Compound & Symmetry & System & Method & Remark & Result \\
\hline
Ba$_2$AgSbO$_6$ & I4/m, #87 & - & PBEsol & - & G$_{VRH}$ 38.59 GPa; Hill-averaged Young's modulus 103.7 GPa; C$_{11}$ 206.6 GPa; C$_{12}$ 88.48 GPa; C$_{13}$ 81.98 GPa \\
CaY2Cu2Al7 & C2/m & neutral Al vacancy (7-fold site), 36-atom cell, from the pure elements & HSE06 & doubtful: it includes the strain energy of another functional's geometry & defect formation enthalpy ΔH$_f$ 2.14 eV \\
PtSeTe & C2/m, #12 & In at the Pt position (next to 6 Se), 25% In doping & r²SCAN+D3(BJ) & - & unit-cell edge length b 3.948 angstrom; c lattice constant 12.60 angstrom; average nearest-neighbor distance at the 6-coordinate dopant site 2.728 angstrom; relative variation of the volume per atom 3.360 % \\
SrMg$_2$Rh & R3m, #160 & neutral Rh on the Mg site (site 2 of 2), 32-site supercell & PBEsol & - & near-Fermi-level density of states (DOS, window half-width ≈ 0.4 eV) 0.576 states/eV per atom \\
WRh3 & Pmmn & (100) surface, 8.6 Å film & r²SCAN+SOC & doubtful: it includes the strain energy of another functional's geometry & specific surface energy 2.63 J/m² \\
LaGa3 & P63/mmc & neutral La vacancy, 24-atom cell, Ga-rich & PBEsol & - & defect formation enthalpy ΔH$_f$ 1.59 eV \\
NiGe$_2$ (nickel digermanide) & Fm$\bar{3}$m, #225 & neutral interstitial H, 24-site supercell & LDA & - & near-Fermi-level density of states (DOS, window half-width ≈ 0.4 eV) 0.388 states/eV per atom \\
CdHg$_5$Te$_6$ & Pm, #6 & neutral Cd on the Hg site (site 2 of 5), 24-site supercell & PBEsol & - & theoretical HOMO-LUMO energy gap ΔE$_{HL}$ 0.000 eV \\
In$_4$PAs$_3$ & Pmn2$_1$, #31 & neutral vacant As site (site 2 of 3), 32-site supercell & r2SCAN & - & theoretical HOMO-LUMO energy gap ΔE$_{HL}$ 0.000 eV \\
infinite-layer LaNiO$_2$ & - & Cl at the O position, on 1 of 16 sublattice sites & HSE06 & - & ΔE$_{sub}$ 3.30 eV \\
Y$_2$SnS & I4$_1$/amd, #141 & - & r2SCAN & - & C$_{33}$ 172.3 GPa; C$_{44}$ 27.85 GPa; Poisson's ratio (Hill) 0.245; longitudinal acoustic velocity (polycrystalline average) 4.896 km s⁻¹; polycrystalline transverse sound velocity 2.844 km s⁻¹; θ$_D$ from elastic constants 317.2 K \\
ScIn$_2$N$_3$ & P$\bar{3}$m1, #164 & Ti at the Sc position, on 1 of 4 sublattice sites & r2SCAN & - & total magnetization of the cell 0.958 Bohr magnetons; maximum site-projected spin moment 0.706 Bohr magnetons \\
Ir$_3$Si$_7$ & Im$\bar{3}$m, #229 & neutral vacant Ir site, 40-atom supercell, Ir-rich conditions & PBEsol & - & defect formation enthalpy ΔH$_f$ 4.73 eV \\
RbAuCl$_4$ (rubidium tetrachloroaurate) & C2/c, #15 & Se at the Cl position (4-fold site), on 1 of 24 sublattice sites & r2SCAN & - & total magnetization of the cell 1 Bohr magnetons; maximum site-projected spin moment 0.560 Bohr magnetons \\
K$_2$TiNbO$_6$ & P4mm, #99 & neutral vacant K site (site 1 of 2), 30-site supercell & r2SCAN & - & near-Fermi-level density of states (DOS, window half-width ≈ 0.4 eV) 0.339 states/eV per atom; spin polarisation near the Fermi level -78.19 %; total magnetization of the cell 3.989 Bohr magnetons; maximum site-projected spin moment 0.548 Bohr magnetons \\
Sn4PtS5Se5 & Cm & sheet, 1 layer & HSE06+D3(BJ) & doubtful & CBM depth below vacuum 4.73 eV \\
Sr$_2$CuO$_2$Cl & R$\bar{3}$m, #166 & S at the O position, on 1 of 8 sublattice sites & r2SCAN & - & lattice constant a 4.082 angstrom; c lattice constant 27.85 angstrom; avg. dopant–NN distance 2.036 angstrom; relative variation of the volume per atom 5.002 % \\
Sr$_3$In$_4$Ge$_2$ (010) surface & C2/m, #12 & d$_{slab}$ = 9.2 Å & r2SCAN & - & theoretical E$_g$ 0.00 eV \\
ScHf3Te8 & C2/m & sheet, 1 layer & r²SCAN+D3(BJ) & - & cleavage energy 0.33 J/m² \\
L12 TaCo$_3$ (311) surface & Pm$\bar{3}$m, #221 & d$_{slab}$ = 5.4 Å & PBEsol & - & near-Fermi-level density of states (DOS, window half-width ≈ 0.2 eV) 1.250 states/eV per atom; spin polarisation near the Fermi level -52.15 %; maximum site-projected spin moment 1.378 Bohr magnetons \\
Mg$_4$Au$_3$Ga & P4/mmm, #123 & - & PBEsol+D3(BJ) & doubtful: it includes the strain energy of another functional's geometry & formation energy -0.50 eV per atom \\
PtNi$_2$Sn$_4$ & R$\bar{3}$m, #166 & neutral Sn interstitial, 28-site supercell & HISS & - & near-Fermi-level density of states (DOS, window half-width ≈ 0.4 eV) 0.265 states/eV per atom \\
Hg$_3$Zn$_2$Te$_5$ & Cm, #8 & Ga at the Zn position, on 1 of 6 sublattice sites & r2SCAN & doubtful & ΔE$_{sub}$ 0.94 eV \\
BeZn$_2$Te$_3$ & - & (100) surface slab, approx. thickness: 8 Å, orientation: {110} (parent cubic basis), substitution: S for outermost Te & HISS & - & theoretical lowest direct bandgap 2.748 eV \\
Y3RuGa3Ge2 & P-62m & (10-10) surface, 6.0 Å film & PBEsol & - & theoretical E$_g$ 0.00 eV \\
Sr$_4$SbBr$_5$ (010) surface & C2/m, #12 & d$_{slab}$ = 6.9 Å & PBEsol & - & CBM depth below vacuum 2.92 eV \\
IrRhZnSi (110) surface & F$\bar{4}$3m, #216 & d$_{slab}$ = 6.3 Å & PET-MAD-S 1.6 (machine-learned potential) & - & specific surface energy 1.65 J/m² \\
IrZn$_2$Ge (0001) surface & P6$_3$/mmc, #194 & d$_{slab}$ = 4.1 Å & rev-vdW-DF2 & doubtful & electron work function 3.85 eV \\
Ba$_2$Pd$_4$ZnAs$_3$ & P$\bar{4}$m2, #115 & neutral Zn on the As site (4-fold site), 30-site supercell & r2SCAN & - & average displacement of first-nearest-neighbor atoms away from the defect site 0.065 angstrom; largest displacement of a host atom 0.096 angstrom \\
Pt2STe3 & C2/m & sheet, 2 layers & r²SCAN+D3(BJ)-ATM+SOC & - & near-Fermi-level density of states (DOS, window half-width ≈ 0.2 eV) 0.135 states/eV per atom \\
HfOsP & P31m, #157 & neutral vacant Os site, 27-site supercell, all Δμ = 0 relative to the elemental phases & HSE06 & doubtful: it includes the strain energy of another functional's geometry & defect formation enthalpy ΔH$_f$ 1.12 eV \\
CaAuP & P63/mmc & (11-20) surface, 8.5 Å film & HSE06 & - & theoretical lowest direct bandgap 1.518 eV \\